Computed values

MFM capacitor at V = 0 (film: Pca21 HfO$_2$ (001), both electrodes: Ir (110)), 8 cation planes thick, fcc Ir strained to fit the film, abrupt single-domain model, polarization counted from cubic fluorite, polarized from bottom to top, with one O moved from the film's outermost layer into the electrode at the bottom interface, one per 79 Å², neutral cell, planes counted from the interface that the polarization points away from / r2SCAN+rVV10 (remark: not checked against measurements) / defect-induced band shift in cation layer 1 with respect to the Fermi level -0.01 eV / defect-induced band shift in cation layer 2 with respect to the Fermi level -0.07 eV / defect-induced band shift in cation layer 3 with respect to the Fermi level -0.06 eV / defect-induced band shift in cation layer 4 with respect to the Fermi level -0.06 eV / defect-induced band shift in cation layer 5 with respect to the Fermi level -0.05 eV / defect-induced band shift in cation layer 6 with respect to the Fermi level -0.03 eV